Q: What does DD-RSH-CAM with spin-orbit coupling give for Ca5Ga6O14 (space group Cmc21)?
A: The computed difference between the lowest direct and fundamental band gaps (E_dir − Eg) in DD-RSH-CAM is 0.00 eV.

Task: estimate the DD-RSH-CAM with spin-orbit coupling result for Be3TeS2 (space group Cmc21).
Answer: computed difference between the lowest direct and fundamental band gaps (E_dir − Eg) in DD-RSH-CAM 0.00 eV